Al/Cl co-substituted polar orthorhombic ZrO2, Al at 6.25% of the cation sublattice and Cl at 3.12% of the anion sublattice, stress-free, one quasi-random Zr30Al2O62Cl2 cell; HSE06 hybrid DFT (remark: not checked against measurements; uncertain, as one strain is very soft); Hill bulk modulus, BH: 159 GPa; Hill-averaged shear modulus: 83 GPa
β-ZrF4 (-111) surface, ligand transfer F* + SiCl3(CH3) → Cl* + SiFCl2(CH3), which hands Cl to a top Zr atom (originally bonded to 6 F), 1.80 nm² cell; ωB97M-V//r2SCAN+rVV10 (remark: not checked against measurements); energy of adsorption before the reaction step (negative if bound): -0.64 eV; ΔE_rxn (separated reactants → separated products): -0.21 eV; reaction energy from the separated reactants to the adsorbed products, before desorption: -0.87 eV; E_des(product): 0.66 eV
S_O defect near the amorphous SiO2/1L MoS2 interface, 4.1 Å into the amorphous SiO2 from interface 2, at a site bonded to 2 Si; r2SCAN+rVV10 (remark: one site in one model; shallow levels aren't counted); thermodynamically stable charge state over the entire 1L-MoS2 band gap: 0.00 e
clean InAs(110) surface, reaction Si2H6(g) → SiH3* + SiH3* (dissociative adsorption; SiH3 goes to the In atom and SiH3 to the As atom) at two bonded surface atoms (bare In and bare As), 1.57 nm² cell; transition-state theory on r2SCAN+rVV10 (remark: this method missed its lab check on barriers); log10 of the reaction rate per free site in s⁻¹ from the gas at 1 Torr and 400 °C: -5.0; log10 of the reaction rate per free site in s⁻¹ from the gas at 1 Torr and 550 °C: -3.7; log10 of the reaction rate per free site in s⁻¹ from the gas at 1 Torr and 700 °C: -2.7; log₁₀ of the first-order rate constant for reaction from the adsorbed state, in s⁻¹, at 400 °C: 1.6; log₁₀ of the first-order rate constant for reaction from the adsorbed state, in s⁻¹, at 550 °C: 3.5; log₁₀ of the first-order rate constant for reaction from the adsorbed state, in s⁻¹, at 700 °C: 4.9
initially clean Ru(0001) with 1.3 Cl atoms added per nm², recoil ejection of RuCl from the surface, kick along the outward normal to the group fragment of 1 Ru and 1 Cl as a whole with ligands that it shared with its neighbours, which has 9 Ru-Ru and 2 Cl-Ru bonds to the surface and whose Ru lies 1.95 Å below the highest atom, 0.76 nm² cell at 0 K, one trajectory after a recoil of 8.844 eV; r2SCAN molecular dynamics; force pulling the fragment of 1 Ru and 1 Cl back (at 15.64 fs): 3.26 eV/Å; force pulling the fragment of 1 Ru and 1 Cl back (at 32.31 fs): 2.63 eV/Å; force pulling the fragment of 1 Ru and 1 Cl back (at 50.37 fs): 2.71 eV/Å; force pulling the fragment of 1 Ru and 1 Cl back (at 71.49 fs): 2.53 eV/Å; force pulling the fragment of 1 Ru and 1 Cl back (at 94.24 fs): 2.29 eV/Å; force pulling the fragment of 1 Ru and 1 Cl back (at 124.44 fs): 1.86 eV/Å
(-111) facet of monoclinic HfO2 with an added HBr loading of 0.8 per nm² on the formerly bare surface, recoil ejection of HfBr from the surface, kick along the outward normal to the group HfBr as a whole with ligands that it shared with its neighbours, which has 6 Hf-O and 2 Br-Hf bonds to the surface and whose Hf lies 2.03 Å below the highest atom, 1.31 nm² cell at 0 K; r2SCAN meta-GGA (remark: not checked against measurements); unrelaxed removal energy of neutral HfBr (all atoms fixed): 23.80 eV
gaseous WCl5(NEt2), name: pentachloro(diethylamido)tungsten; binary-encounter-Bethe (BEB) theory on Hartree-Fock orbitals with an ωB97M-V threshold (remark: not checked against measurements); electron collisional ionisation rate coefficient in a Maxwellian plasma with kT_e = 2 eV: 4.7e-16 m³/s; electron collisional ionisation rate coefficient in a Maxwellian plasma with kT_e = 3 eV: 4.6e-15 m³/s; electron collisional ionisation rate coefficient in a Maxwellian plasma with kT_e = 5 eV: 3.4e-14 m³/s; electron collisional ionisation rate coefficient in a Maxwellian plasma with kT_e = 10 eV: 2e-13 m³/s
bixbyite diindium trioxide, N interstitial, charge +3, no free-carrier scattering, 1e20 defects/cm³, 300 K, relaxation-time approximation; HSE06 (partly with r2SCAN force constants) + T-matrix and Boltzmann transport (remark: the same calculation in r2SCAN missed its lab check on dopants that give free carriers; the defect's scattering is probably a little low; rough, as an atom is too loosely held to be harmonic); frequency below which phonons carry 50% of the heat: 1.2 THz; MFP below which phonons contribute 50% of the lattice thermal conductivity: 170 nm
bare Ir(111), band of the Ir-F stretch of F bonded to Ir (one mode per cell) at the reacting site before the step F* + H* → HF (earlier: HF dissociates at a bond to H), 1.0 nm² cell; r2SCAN+rVV10 (remark: such values missed their lab check in r2SCAN+rVV10); harmonic frequency ω: 539 cm-1; harmonic wavenumber with deuterium substituted for hydrogen: 539 cm-1
BN in F-43m, recoiling N atom, bonded to 4 B, 184-atom cell at 0 K, kicked about 3° off [-1-1-1], 3° from pointing at a bonded neighbour, on a line that passes 0.1 Å from the B atom 1.6 Å ahead; r2SCAN molecular dynamics; maximum PKA displacement at a recoil energy of 88.7 eV: 1.09 angstrom; maximum PKA displacement at a recoil energy of 97.2 eV: 1.14 angstrom; maximum PKA displacement at a recoil energy of 106 eV: 1.33 angstrom
insertion SiCl(CH3)3(g) + GeH2(g) → CH3Si(CH3)2GeH2Cl(g); CCSD(T)//ωB97X-D3(BJ) (remark: the same calculation in ωB97M-V missed its lab check on activation energies; its basis overbinds saddles with such heavy atoms, so the barrier is probably too low); activation enthalpy at 298 K relative to the separated reactants on the singlet surface: 18.7 kJ/mol
amorphous Ga-Zn mixed oxide with a molar Ga-to-Zn ratio of 1:5, Zn atom (bonded to 4 O; 3.64 Å from the defect) at interstitial H (charge -1; as a hydroxyl; nearest metals Zn at 2.4 Å, Zn at 2.5 Å, Zn at 2.5 Å, Zn at 2.8 Å and Zn at 3.1 Å); r2SCAN meta-GGA (remark: not checked against measurements; a learned potential made the glass; it may ionize in a larger cell; metals trap two of the electrons, and in HSE06 such forms are almost never as stable as charge +1; without the cell's charged background, about 0.2 eV higher per unit of positive charge; with the core hole its sign may differ); Zn 1s binding energy shift without final-state effects, relative to the Zn average in the defect-free film: -0.19 eV; initial-state ΔBE(Zn 1s) vs. the same atom without the defect: 0.13 eV
HBr on H-terminated GaN(0001) with 0.75 ML H relative to the top-layer Ga atoms, coverage 0.95 per nm², intact; r2SCAN+rVV10 (remark: the slab has an unscreened polarization field; at best metastable, as a reacted form is lower in r2SCAN+rVV10); substrate deformation energy E_def,sub: 0.00 eV; adsorbate strain energy (distortion/interaction analysis): 0.00 eV; interaction energy between the distorted adsorbate and distorted surface: -0.14 eV; dispersion component of the adsorption energy from the nonlocal correlation functional: -0.08 eV; ΔZPVE upon adsorption: 0.02 eV; highest harmonic vibrational frequency of the adsorbate: 2445 cm-1
zinc-blende indium monophosphide in F-43m, complex formed by a H interstitial and C substituting for P, in its lowest form at each charge; DD-r2SCAN; relaxation volume in charge state 0: -7.4 Å3; strain derivative of the formation energy in charge state 0 under tensile biaxial strain in the (001) plane: 30 meV/%; rate of change of the formation energy with uniaxial-stress tensile strain along [110], q = 0, lowest value over orientations: -1 meV/%; strain derivative of the defect formation energy for uniaxial stress along [110] (tensile strain positive), charge state 0, maximum over defect orientations: 30 meV/%
reaction AlH3(N(CH3)3)* → AlH2(N(CH3)3)* + H* on Al/Ir-terminated IrAl(110) precovered with 2.9 CH2CHCH2 per nm², 1.02 nm² cell; r2SCAN+rVV10//rev-vdW-DF2 (remark: the same calculation in rev-vdW-DF2 missed its lab check on clean surfaces' barriers; a bond is so stretched that an adsorbate may be little more than its pieces; only an estimate, as no saddle converged); ETS − EIS, with the adsorbed reactant as initial state: 0.46 eV
gas-phase reaction MoH2Cp2 + SiH(NH2)3 → MoH3Cp + Si(NH2)3(cyclo[CHCHCHCHCH]), second reactant: a molecular model of a hydride on nitride; surface modeled: silicon nitride; ωB97M-V//ωB97X-D3(BJ) (remark: another of the model's groups binds in the highest saddle, which may lie too low); κ_Eck at 100 °C for the highest TS along the path on the singlet PES: 1; κ_Eck at 200 °C for the highest TS along the path on the singlet PES: 1; κ_Eck at 300 °C for the highest TS along the path on the singlet PES: 1; κ_Eck at 400 °C for the highest TS along the path on the singlet PES: 1
amorphous In-Ga oxide (In:Ga = 3:1), O atom (bonded to 3 In; 3.55 Å from the defect) at an O vacancy holding one H (charge +1; as H on metal; the missing O was bonded to 4 In; nearest metals In at 1.9 Å, In at 2.3 Å, In at 2.6 Å, In at 2.8 Å and In at 3.3 Å); HSE06 on r2SCAN geometries (remark: such values missed their lab check; a learned potential made the glass); C_Q(¹⁷O): 6.78 MHz
β-Si3N4(0001) with 6.0 OH and 6.0 NH per nm², Cl atom (bonded to Ta; accepting 2 H bonds from O; one of 5 alike) of intact adsorbed TaCl5, coverage 0.67 per nm²; r2SCAN on r2SCAN+rVV10 geometries (remark: the surface is metastable, as it has a lower form; a bond of the surface opens); ground-state partial charge on Cl from Bader analysis: -0.65 e; final-state partial charge on Cl from Bader analysis, including the charge of the core hole: 0.04 e; Bader electron gain ΔN of the adsorbate in response to core ionization (overestimates the transferred charge): 0.15; full span of initial-state Cl 2p3/2 XPS shifts within the set of like atoms (highest − lowest): 0.40 eV
cubic SrTiO3 in Pm-3m, Co on Sr's site; r2SCAN with HSE06 band edges (remark: less sure for a partly filled d or f shell; the host's gap is unsure; this method missed its lab check); (−1/0) thermodynamic transition level above the valence band edge: 2.90 eV; (−1/0) thermodynamic transition level below the conduction band edge: 0.44 eV
(CH3)3CNH2 adsorbed on Mo(110) precovered with 1.7 C6H6 per nm², 1.75 nm² cell; optB88-vdW//rev-vdW-DF2 (remark: the same calculation in rev-vdW-DF2 missed its lab check on clean surfaces; the clean surface's cell may differ in width); adsorption energy relative to that on the clean surface (positive = destabilized): 0.14 eV
bare (100)-oriented TiN surface, one impact of a neutral 5 eV H atom, incident along the normal, on a line that passes 1.08 Å from N at the top and 1.12 Å from Ti 0.2 Å below the top, slab at 0 K, at the moment of the greatest force on the projectile; r2SCAN+rVV10 on r2SCAN geometries (remark: not checked against measurements; one trajectory, not a mean; leaves out the loss to the electrons, which may be larger); relative potential energy (reference: substrate at rest, projectile far from the surface): 3.90 eV
the reaction W((CH3)3CN)2(N(CH3)2)2* → W(CH3C(CH2)(CH3)N)((CH3)3CN)(N(CH3)2)2* + H* on Si-terminated tetragonal WSi2(112); harmonic transition-state theory on RPBE//rev-vdW-DF2; decadic logarithm of the forward rate coefficient in s⁻¹ at 200 °C: -6.2; decadic logarithm of the forward rate coefficient in s⁻¹ at 300 °C: -2.9; decadic logarithm of the forward rate coefficient in s⁻¹ at 400 °C: -0.6; 300 °C reverse rate constant per site at unit coverages, log10(k/s⁻¹): -4.5; log10 of the reaction probability per gas-surface collision at 300 °C: -26.9
surface reaction Al(CH3CH(CH2)CH3)2(Me-amd)(ads) → Al(CH3CH(CH2)CH3)(Me-amd)(ads) + CH3CH(CH2)CH3(ads) on Al/Ru-terminated RuAl(110), Me-amd: N,N'-dimethylacetamidinate; RPBE//rev-vdW-DF2 (remark: the reactant is unbound in this method, so this means little); ETS − EIS, with the adsorbed reactant as initial state: 0.51 eV
hydroxyl-terminated wurtzite ZnO(0001) with bridging OH at a surface density of 5.6 nm⁻², surface O atom (bonded to 2 H and Zn; donating an H bond to F, donating an H bond to O; 0.6 Å above the adsorbate-free surface's top heavy atom) beside reacted ClF3 (split into ClF2 (on O and Zn) and F (on Zn)), coverage 0.92 per nm²; PBEsol ΔSCF on r2SCAN+rVV10 geometries (remark: its lab check passed, but had no case like this; the slab has an unscreened polarization field; the slab's own field lowers the top's lines by roughly 0.2 eV against the substrate's; other products may be lower); BE(O 1s) relative to E_vac of the surface prior to adsorption (single-line experimental calibration): 536.23 eV; O 1s binding energy shift relative to the substrate peak: 2.70 eV